[ωB97M-V//ωB97X-D3(BJ)] gaseous Pt(NH2)(acac), name: (acetylacetonato)(amido)platinum: Pt 5d character of the excess-electron orbital in the relaxed anion = 49 %, Pt 6s character of the excess-electron orbital in the relaxed anion = 19 %, N 2p character of the excess-electron orbital in the relaxed anion = 16 %, O 2p character of the excess-electron orbital in the relaxed anion = 10 %, rms radius of the anion orbital holding the extra electron after geometry relaxation = 1.7 Å